Formula; Symmetry; Case; Theory; Remark; Defect formation energy [eV]
cubic Nb3Mo13; Pm-3m; neutral molybdenum vacancy (site 4 of 4), Mo-rich environment, 32 atoms per supercell; DFT (PBEsol); doubtful; 3.49
rhombohedral La2Co2Si; R-3m; neutral lanthanum interstitial, 35-atom host supercell, chemical potentials taken from the elemental phases; TM; doubtful: it includes the strain energy of another functional's geometry; 0.99
orthorhombic CdZnO2; Cmmm; neutral oxygen vacancy (next to 2 Zn), 32-atom host supercell, chemical potentials taken from the elemental phases; r2SCAN meta-GGA; -; 3.41
monoclinic Ba3Pt7Sn2; C2/m; neutral barium vacancy (20-fold site), 36-atom host supercell, chemical potentials taken from the elemental phases; PET-OMAD-S (machine-learned potential); -; 1.69
orthorhombic Rb4Zn2PbSn; Amm2; neutral tin antisite on the lead site, 32-atom host supercell, chemical potentials taken from the elemental phases; r2SCAN+rVV10; -; -0.18
trigonal MgZn2S2Se; P3m1; neutral magnesium vacancy (next to 4 S), 48-atom host supercell, chemical potentials taken from the elemental phases; r2SCAN meta-GGA; -; 6.14
orthorhombic InAlBSb3; Imm2; neutral antimony antisite on the aluminum site, 30-atom host supercell, chemical potentials taken from the elemental phases; r2SCAN+SOC; doubtful: it includes the strain energy of another functional's geometry; 2.16
tetragonal YNb2Al4; I4/mmm; neutral niobium antisite on the aluminum site, 28-atom host supercell, chemical potentials taken from the elemental phases; optB88-vdW; doubtful: it includes the strain energy of another functional's geometry; 1.41
hexagonal Ti4CuGaN2; P-6m2; neutral gallium antisite on the nitrogen site, 32-atom host supercell, chemical potentials taken from the elemental phases; DFT (PBEsol); -; 7.77
orthorhombic ZrGe; Cmcm; neutral zirconium vacancy, Zr-rich environment, 24 atoms per supercell; HSE06 hybrid DFT; doubtful: it includes the strain energy of another functional's geometry; 2.94
trigonal PdAu3In3Sn3; P3m1; neutral tin vacancy (4-fold site), 30-atom host supercell, chemical potentials taken from the elemental phases; DFT (PBEsol); -; 1.35
orthorhombic Cr3Ni5; Cmmm; neutral chromium vacancy (next to 4 Cr and 8 Ni), Ni-rich environment, 32 atoms per supercell; r2SCAN+rVV10; doubtful; 2.75
triclinic In2Ga6P3As5; P1; neutral arsenic antisite on the gallium site (site 4 of 6), 32-atom host supercell, chemical potentials taken from the elemental phases; SevenNet-l3i5 (machine-learned potential); -; 1.11
cubic Cs2MgFeC6N6; Fm-3m; neutral nitrogen vacancy, 32-atom host supercell, chemical potentials taken from the elemental phases; HSE06 hybrid DFT; doubtful: it includes the strain energy of another functional's geometry; 5.49
orthorhombic LiH2SeI; Pmma; neutral iodine vacancy, 40-atom host supercell, chemical potentials taken from the elemental phases; r2SCAN meta-GGA; -; 2.86
RuPb3O6; Cmc21; neutral O vacancy (site 1 of 4), 40-atom cell, from the pure elements; SevenNet-0 (machine-learned potential); doubtful: it includes the strain energy of another functional's geometry; 2.02